DFT results

crystal & symmetry & case & method & remark & result \\
\hline
CaMgS2 & R-3m & - & r2SCAN+rVV10 & - & magnetic moment per atom 0.0 Bohr magnetons per atom \\
ordered NiCuGa0.25Al1.75 & P4/mmm & - & r2SCAN & - & formation energy from the elements -0.4 eV per atom \\
YLa3Te6 & R3 & - & HSE06 & - & calculated band gap E_g 2.2 eV \\
roquesite (InCuS2) & - & (102) slab & r2SCAN & on (102), next to In and S & r2SCAN H2(g) dissociative chemisorption barrier 0.38 eV; r²SCAN barrier height ΔE‡ for dissociating adsorbed H2 0.44 eV; r2SCAN transition-state energy for H2 dissociation 0.38 eV; DFT-r2SCAN energy of side-by-side H2 dissociation products -0.33 eV \\
GaAsO4 & P2/c & - & G₀W₀@r2SCAN & - & quasi-particle gap from single-shot GW 6.49 eV \\
BeRb2H4 & Pnma & - & r2SCANh & - & magnetic moment per atom 0.0 Bohr magnetons per atom \\
Ru3Ni & P63/mmc & - & r2SCAN & - & formation energy from the elements 0.1 eV per atom \\
Ti2Zr4La3N9 & C2/m & - & PBEsol & - & surface energy weighted by Wulff facet area fractions 1.24 J/m2; flatness of the equilibrium crystal shape 1.01; elongation of the Wulff polyhedron 1.01; formation energy ΔE_f for a 5 nm crystallite -1.566 eV per atom \\
BaNbCN & Cmce & - & r2SCAN & - & mean atomic volume 20 Å^3/atom \\
NiCa2Cl2 & P-3m1 & - & r2SCAN+rVV10 & - & formation energy from the elements -1.4 eV per atom \\
V5S8 & C2/m & - & r2SCAN & the magnetic order is undecided & magnetic moment per atom 0.1 Bohr magnetons per atom \\
CoNi2B3 & Cmcm & - & r2SCAN & - & density ρ 7.40 g cm⁻³; energy relative to competing phases 6 meV per atom; cohesion energy 5.69 eV per atom; Fermi-level density of states 0.33 per eV per atom \\
TiZn4Mg11S16 & Fmm2 & - & r2SCAN & the magnetic order is undecided & magnetic moment per atom 0.1 Bohr magnetons per atom \\
Sr3Ga3Ge2SbO14 & P321 & - & r2SCAN & - & shear elastic modulus 47 GPa; tensile modulus 122 GPa \\
GaPt2 & Fm-3m & (100) slab & r2SCAN & - & WF 5.0 eV \\
VNb2S4 & P21/m & (100) slab & r2SCAN & - & specific surface energy 0.8 J/m2 \\